- isolated slab with 5 metal-atom layers built from bulk ferroelectric Pca21 Hf0.5Zr0.5O2 in the (111) orientation, P_s along c, interleaved Hf and Zr atomic layers, double-sided NH3 adsorption, 1 per side per 45 Å² cell: r2SCAN+rVV10 (remark: not checked against measurements) energy of the crystal that it was cut from relative to the bulk monoclinic (P21/c) phase 38.7 meV per cation
- free-standing HfO2 slab (parent phase: cubic Fm-3m, orientation: (111), cation layers: 3), both faces clean, not allowed to lower its symmetry: PBEsol on r2SCAN+rVV10 geometries (remark: not checked against measurements) energy of the crystal that it was cut from relative to the bulk monoclinic (P21/c) phase 203.4 meV per cation
- unsupported 2-cation-layer ZrO2 (100) slab cleaved from the centrosymmetric orthorhombic Pbcn phase, hkl relative to a 5.0 Å × 5.6 Å × 5.2 Å cell, unpassivated: LDA on r2SCAN+rVV10 geometries (remark: not checked against measurements) energy of the crystal that it was cut from relative to the bulk monoclinic (P21/c) phase 198.1 meV per cation